Calculated properties

substitutional Ru on Ni sites at the NiAl(110)/TaN(0001) interface (WC-type TaN, Ta-terminated), interfacial solute density of one atom per 1.51 nm², 13:20 surface cells in coincidence at 16.1°, TaN side strained by 1.5% and -0.6% by DFT-r2SCAN (remark: not checked against measurements; an idealized interface, with no sites tried inside the TaN) → E_seg at the most stable segregation site, relative to a substitutional site in bulk NiAl (negative if bound) -0.18 eV
Co substituting for Al at the Σ7 (321)[-111] symmetric tilt grain boundary in CsCl-type NiAl, one solute per 0.92 nm² of GB, occupying the Al site that is most compressed by DFT-r2SCAN (remark: not checked against measurements) → solute segregation energy, referenced to a substitutional site in bulk NiAl (negative values favour segregation) -0.26 eV